First-principles data

DFT-PBEsol run on Ga5AlN6 [P31m], +4.5% biaxial strain in the (0001) plane finished: strain energy = 54.90 meV atom⁻¹, mean in-plane normal stress in the tension-positive convention = 16.26 GPa
PW91 run on ordered ZnTe0.75S0.25 [Cm], P1 order with 46% unlike pairs finished: energy relative to the Cm ordering = -9.361 meV atom⁻¹
DFT-HSE06 run on WAl2B2 [Imm2] (remark: doubtful: the k-points may have missed a band edge, or a crossing of bands) finished: calculated E_g^dir = 0.510 eV
EAM (force field) run on Pt [Fm-3m] finished: incompressibility = 281 GPa; vs expt.: bulk modulus = 282.7 GPa (298 K)
PET-OMat-S (machine-learned potential) run on Rb2InScSe4 [I-42m] finished: lowest optical phonon frequency at Γ (imaginary shown as negative) = 46.62 cm-1
HSE06@PBE run on InGa2P3 [P3m1], at 8 GPa finished: calculated band gap = 1.91 eV
GW (G₀W₀@PBE) run on Ge4SSe2Te [Pm], -1% biaxial strain in the (001) plane finished: calculated band gap = 0.64 eV
revTPSS run on WSe3 [P-1] finished: E_form = -0.02 eV per atom
SevenNet-0 (machine-learned potential) run on ThOs2Si2 [I4/mmm], +1.5% uniaxial strain along [001] finished: lowest optical phonon frequency at Γ (imaginary shown as negative) = 58.34 cm-1
DFT-r2SCAN run on V2Sn2S7Se [P3m1] (remark: doubtful: it includes the strain energy of another functional's geometry) finished: E_form = -0.68 eV per atom
DFT-PBE run on ZrVP [Pnma] finished: E_form = -1.13 eV per atom
PBE0 run on In2AlSbAs2 [I-4m2], -3% biaxial strain in the (001) plane, other dimensions held finished: calculated band gap = 1.31 eV